DFT results

InMn2NaTe4 (I-42m, #121) (+4.5% uniaxial strain along [110]) was studied in DFT (PBE) (remark: doubtful), where its hole eff. mass (directional harmonic avg.) equals 1.433 m_e.

Br4PbSn (P4/nmm, #129) was studied in hybrid DFT (HSE06), where its computed lowest direct band-gap energy E_dir equals 2.440 eV.

CSSc2 (P3m1, #156) was studied in DFT (PBEsol), where its formation enthalpy equals -0.9 eV per atom.

Within PET-OMAD-S (machine-learned potential), In6PAs5 (P3m1) (+1.2% biaxial strain in the (0001) plane) is found to have a lowest ω_opt(Γ) (< 0 if imaginary) of 28.49 cm-1.